Computed values

compound	space group	functional	result
triclinic C10H10ClCrNO3	P-1, No. 2	r²SCAN+rVV10	main component Vzz of the EFG tensor at N 2.28 ×10²¹ V/m²; η of the EFG at N 0.37; absolute value of eQV_zz/h at the nitrogen nucleus 1.13 MHz; highest pure quadrupole resonance frequency of nitrogen 0.947 MHz; main component Vzz of the EFG tensor at Cr 7.01 ×10²¹ V/m²; η of the EFG at Cr 0.11
Sc11Nb3O24	P1	r2SCAN	atomic volume 11.3 Å^3/atom
La2Pt3GeSi4	P-4m2	r2SCAN	electronic density of states at the Fermi level N(EF) 0.30 per eV per atom
D023-vanadium trialuminide	-	r2SCAN	avg. Im ε_inter for λ from 800 to 2500 nm 31
monoclinic Hg2VO3(PO4)	Cm, No. 8	r²SCAN + spin-orbit coupling	r2SCAN gap with SOC 2.26 eV
monoclinic La4BCl4	C2/m, No. 12	r²SCAN+rVV10	reflectivity for light of wavelength 450 nm 25 %; reflectivity for light of wavelength 550 nm 30 %; reflectivity for light of wavelength 633 nm 29 %; reflectivity for light of wavelength 650 nm 29 %
tetragonal Y3Pd2In	P4/mmm, No. 123	r2SCAN	number of electrons in occupied 4d states per Y atom 2.0; DOS-weighted average of E − EF over occupied Y 4d states -2.26 eV; number of electrons in occupied 4d states per Pd atom 9.3; DOS-weighted average of E − EF over occupied Pd 4d states -3.39 eV; number of electrons in occupied 5s states per In atom 1.2; DOS-weighted average of E − EF over occupied In 5s states -5.72 eV
cubic MnTeSe	F-43m, No. 216	r2SCAN	E_f -0.54 eV/atom
monoclinic LiSr2Co2N3	C2/c, No. 15	r2SCAN	net magnetization 0.00 Bohr magnetons per atom
cubic Cs2LiTlCl6	Fm-3m, No. 225	r²SCAN+rVV10	number of electrons in occupied 5p states per Cs atom 6.0; centroid of the occupied Cs 5p PDOS (E_VBM = 0) -5.63 eV; number of electrons in occupied 6s states per Tl atom 1.0; centroid of the occupied Tl 6s PDOS (E_VBM = 0) -5.74 eV; number of electrons in occupied 6p states per Tl atom 1.4; number of electrons in occupied 3p states per Cl atom 5.6
monoclinic GaTaBr6	C2/m, No. 12	r²SCAN+rVV10	in-plane me* 0.51 mₑ; DOS effective mass md* of the conduction band 1.6 mₑ; effective density of states for electrons at room temperature 5.1e+19 cm^-3; energy separation to the next conduction band 0.22 eV; effective mass of holes 0.31 mₑ; in-plane hole effective mass 0.21 mₑ
monoclinic Na2LaAcSe4	P2/m, No. 10	r²SCAN+rVV10	DOS effective mass md* of the conduction band 0.79 mₑ; effective density of states for electrons at room temperature 1.8e+19 cm^-3; energy separation to the next conduction band 0.06 eV; effective mass of holes 1.4 mₑ; valence-band density-of-states effective mass 4.1 mₑ; 300 K effective density of valence-band states NV 2.1e+20 cm^-3
tetragonal MgTi2	I4/mmm, No. 139	r2SCAN	number of electrons in occupied 3d states per Ti atom 3.0; DOS-weighted average of E − EF over occupied Ti 3d states -1.40 eV
trigonal Hf3ZrV8	P3m1, No. 156	r2SCAN	μ_0M_s 0.23 T; spin polarization P at the Fermi energy -21 %
C18H24N6NiS4	C2	r²SCAN+rVV10 shifted to the HSE06 gap	threshold energy for direct absorption of 1 per micrometer 2.92 eV; theoretical absorption onset energy minus bandgap 0.07 eV; threshold energy for direct absorption of 10 per micrometer 2.96 eV; α_dir(589 nm) 0.00 per μm; η_max of an ideal 0.5 μm thick solar cell (direct transitions only) 4.5 %
triclinic C8H7Cl2N3S	P-1, No. 2	r²SCAN+rVV10	splitting of the top two valence bands 0.18 eV